First-principles data

r2SCAN gives a Ga atom (bonded to 4 O; 3.19 Å from the defect) at an O vacancy (charge +2; the missing O was bonded to 1 In, 1 Ga and 2 Zn; nearest metals Zn at 2.0 Å, Zn at 2.3 Å, In at 2.6 Å, Ga at 2.9 Å and Ga at 3.2 Å) in a-InGaZnO (In:Ga:Zn = 5:1:3) (remark: not checked against measurements; a learned potential made the glass; includes a lasting rearrangement of the glass; without the cell's charged background, about 0.2 eV higher per unit of positive charge; with the core hole its sign may differ) an initial-state gallium 1s core-electron binding energy minus its mean value in the film without defects of -0.24 eV and a ΔEB(Ga 1s, initial state) with respect to the same site in the defect-free cell of -0.18 eV.
HSE06 on r2SCAN+rVV10 geometries predicts that La_Hf–V_O complex at the 180° (100) domain wall in orthorhombic Pca2_1 Hf0.5Zr0.5O2 (with the tetragonal pattern reversed and the polar layers in register, cations ordered in planes that alternate along c, charge +1, defect at (0, 0, 0) and (-0.25, -0.25, 0.25) of the non-polar parent's cell, 3-fold O site, one defect per 51 Å² of wall, wall moving with oxygen crossing the cation plane) (remark: not checked against measurements) has a domain-wall motion barrier without the defect, for the same wall area of 0.106 eV.
rev-vdW-DF2//r2SCAN+rVV10 predicts that the reaction [C2H3O2]* + RuCpEt(CO)2 → [C2H3O2]Ru(C5H5)Et(CO)* + CO (RuCpEt(CO)2 = dicarbonyl(cyclopentadienyl)(ethyl)ruthenium) at a full inhibitor layer of acetic acid (bound by AcOH + NH2* → C2H3O2* + NH3; 4.3 per nm²) on amorphous Si3N4 with 4.3 NH2 and 4.3 NH per nm² (1.16 nm² cell) (remark: not checked against measurements; its edge-sharing tetrahedra may be unusually reactive; one patch of a glass that a learned potential made; the slab has a lower form) has a reaction energy with the products still adsorbed, referenced to the separated reactants of 1.14 eV.
r2SCAN gives substitutional Cl on the O site in amorphous In-Ga-O (In:Ga = 3:1) (site-averaged value) (remark: a learned potential made the glass; not checked against measurements) a reaction energy ΔE for V_O (charge +2) + ½Cl2 → filled site (charge +1) with EF at the conduction band minimum (negative if favourable) of -1.02 eV.